Computed values

r2SCAN run on intermetallic ScMg2Ag in I4/mmm finished: shear modulus = 29.4 GPa, Young's modulus = 75.7 GPa, Poisson ratio = 0.29, density = 4.05 g/cm³, hydrostatic bulk modulus = 58.5 GPa, universal anisotropy index = 1.7
r2SCAN run on Ag3SiF7 in Cm finished: shear modulus = 10.2 GPa, Young's modulus = 28.2 GPa, Poisson ratio = 0.39, density = 5.65 g/cm³, hydrostatic bulk modulus = 33.9 GPa, universal anisotropy index = 4.0
r2SCAN run on yttrium zirconium nitride (Y2ZrN3) in I4/mmm finished: shear modulus = 144 GPa, Young's modulus = 346 GPa, Poisson ratio = 0.20, density = 6.31 g/cm³, hydrostatic bulk modulus = 194 GPa, universal anisotropy index = 0.02
r2SCAN run on TaNb2W3 in P4/mmm finished: shear modulus = 74.3 GPa, Young's modulus = 203 GPa, Poisson ratio = 0.36, density = 15.1 g/cm³, hydrostatic bulk modulus = 247 GPa, universal anisotropy index = 0.36
r2SCAN run on SnGe in P63mc finished: shear modulus = 36.3 GPa, Young's modulus = 89.2 GPa, Poisson ratio = 0.23, density = 5.53 g/cm³, hydrostatic bulk modulus = 54.6 GPa, universal anisotropy index = 0.22
r²SCAN+rVV10 run on Cd5TeS4 in I-4m2 finished: shear modulus = 15.0 GPa, Young's modulus = 41.4 GPa, Poisson ratio = 0.38, density = 5.08 g/cm³, hydrostatic bulk modulus = 57.8 GPa, universal anisotropy index = 1.3
r2SCAN run on ZrMnGe in Pnma finished: shear modulus = 85.5 GPa, Young's modulus = 207 GPa, Poisson ratio = 0.21, density = 7.10 g/cm³, hydrostatic bulk modulus = 121 GPa, universal anisotropy index = 0.22
r2SCAN run on NiAs-type PtSn in P63/mmc finished: shear modulus = 48.1 GPa, Young's modulus = 130 GPa, Poisson ratio = 0.35, density = 12.8 g/cm³, hydrostatic bulk modulus = 145 GPa, universal anisotropy index = 1.5 [measured: density = 13.18 g/cm³ (niggliite, nickeline group)]
r2SCAN run on La3Ir2B2N3 in I4/mmm finished: shear modulus = 75.3 GPa, Young's modulus = 198 GPa, Poisson ratio = 0.31, density = 9.49 g/cm³, hydrostatic bulk modulus = 175 GPa, universal anisotropy index = 0.27
r2SCAN run on intermetallic HfTiZn2 in P4/mmm finished: shear modulus = 57.8 GPa, Young's modulus = 150 GPa, Poisson ratio = 0.30, density = 9.03 g/cm³, hydrostatic bulk modulus = 125 GPa, universal anisotropy index = 2.4
r2SCAN run on yttrium silicide (YSi3) in I4/mmm finished: shear modulus = 51.7 GPa, Young's modulus = 131 GPa, Poisson ratio = 0.26, density = 4.07 g/cm³, hydrostatic bulk modulus = 92.4 GPa, universal anisotropy index = 0.06
r2SCAN run on titanium manganese antimonide (Ti5MnSb2) in I4/mcm finished: shear modulus = 63.5 GPa, Young's modulus = 160 GPa, Poisson ratio = 0.26, density = 6.31 g/cm³, hydrostatic bulk modulus = 112 GPa, universal anisotropy index = 0.35
r2SCAN run on strontium palladium phosphide (Sr2Pd5P2) in P4/mmm finished: shear modulus = 41.0 GPa, Young's modulus = 108 GPa, Poisson ratio = 0.32, density = 7.91 g/cm³, hydrostatic bulk modulus = 101 GPa, universal anisotropy index = 0.25
r2SCAN run on intermetallic UIrGa in P-62m finished: shear modulus = 56.6 GPa, Young's modulus = 151 GPa, Poisson ratio = 0.33, density = 14.6 g/cm³, hydrostatic bulk modulus = 146 GPa, universal anisotropy index = 0.19
r2SCAN run on calcium gold antimonide (Ca5Au2Sb) in I4/mcm finished: shear modulus = 19.5 GPa, Young's modulus = 50.2 GPa, Poisson ratio = 0.29, density = 5.15 g/cm³, hydrostatic bulk modulus = 38.6 GPa, universal anisotropy index = 0.57
r2SCAN run on CaBiO(PO4) in P-1 finished: shear modulus = 29.6 GPa, Young's modulus = 75.4 GPa, Poisson ratio = 0.27, density = 5.35 g/cm³, hydrostatic bulk modulus = 52.7 GPa, universal anisotropy index = 4.7